First-principles data

Task: estimate the DFT-LDA result for V5B2C (I4/mcm).
Answer: density of states N(E) averaged over approximately EF ± 0.4 eV 0.507 states/eV per atom

Task: estimate the MS-B86bl result for neutral niobium on the silicon site in C₂Nb₄SiSn (P6̄m2, no. 187) (32-atom simulation cell).
Answer: density of states N(E) averaged over approximately EF ± 0.4 eV 0.497 states/eV per atom

Task: estimate the DFT (r2SCAN) result for AuBaMg(101̄0) surface (P6̄2m, no. 189) (slab thickness = 7.0 Å).
Answer: density of states N(E) averaged over approximately EF ± 0.2 eV 0.691 states/eV per atom

Q: What does hybrid DFT (HSE06) give for Nb2MoSe2Te4 (P3m1) (remark: doubtful: it includes the strain energy of another functional's geometry)?
A: The enthalpy of formation is -0.51 eV atom⁻¹.

Q: What does hybrid DFT (HSE06) give for manganese incorporated on the niobium sublattice in L12 NbRu₃ (1 out of 8) (remark: doubtful: it includes the strain energy of another functional's geometry)?
A: The substitutional energy is 1.62 eV.

Task: estimate the HSE12s result for Al₂B₃InN₆ (Cm, no. 8).
Answer: theoretical largest eigenvalue gap in the neighborhood of the Fermi level 2.955 eV and theoretical energy gap between occupied and unoccupied states 2.955 eV

Q: What does DFT (PBEsol) give for BaGeNi (P4/nmm, no. 129)?
A: The theoretical band gap is 0.00 eV.

Task: estimate the optB88-vdW result for BaIrZr(100) surface (P4/nmm, no. 129) (slab thickness = 9.3 Å).
Answer: density of states N(E) averaged over approximately EF ± 0.2 eV 1.149 states/eV per atom

Q: What does DFT (PBEsol) give for AlAsSeZn(112̄0) surface (R3m, no. 160) (slab thickness = 8.0 Å)?
A: The ionization energy is 5.58 eV.

Q: What does DFT (r2SCAN) give for iron incorporated on the platinum sublattice (site 2 of 2) in AuPt₃Zn₄ (P4/mmm, no. 123) (1 out of 12)?
A: The substitutional energy is 1.63 eV.

Task: estimate the DFT (PBEsol) result for AlAuTi(110) surface (F4̄3m, no. 216) (slab thickness = 6.4 Å).
Answer: specific surface energy 1.96 J/m²

Task: estimate the DFT (PBEsol) result for W substituting for Mo in PrTlMo2O8 (P4/nnc) (1 in 4).
Answer: lattice parameter a 6.227 Å, unit-cell parameter c 9.573 Å, average distance from the impurity site to the 4 nearest atoms 1.794 Å and volume change per atom 0.495 %